tetragonal ZrCuSi2 in P4/nmm; r²SCAN; spin polarisation of the current, negative for the minority spin 0.0 %; lowest plasma frequency of any direction 3.38 eV; highest plasma frequency of any direction 4.58 eV; mean product of resistivity and mean free path 15.9 10⁻¹⁶ Ω m²; resistivity times mean free path, along the best axis 13.7 10⁻¹⁶ Ω m²; resistivity times mean free path, along the worst axis 23.4 10⁻¹⁶ Ω m²